Task: estimate the DFT (r2SCAN) result for Sc4GaAsTe2 (#10).
Answer: reflectance (450 nm) 39 %, reflectance (550 nm) 35 %, reflectance (633 nm) 38 % and reflectance (650 nm) 39 %

Task: estimate the DFT (r2SCAN) result for SrAl2Ge2 (#139).
Answer: reflectance (450 nm) 53 %, reflectance (550 nm) 49 %, reflectance (633 nm) 45 % and reflectance (650 nm) 44 %

Q: What does DFT (r2SCAN) give for BaFeZnGa2 (#123)?
A: The reflectance (450 nm) is 53 %, the reflectance (550 nm) is 49 %, the reflectance (633 nm) is 53 % and the reflectance (650 nm) is 53 %.

Q: What does DFT (r2SCAN) give for ScRhCu4 (#216)?
A: The reflectance (450 nm) is 59 %, the reflectance (550 nm) is 61 %, the reflectance (633 nm) is 49 % and the reflectance (650 nm) is 49 %.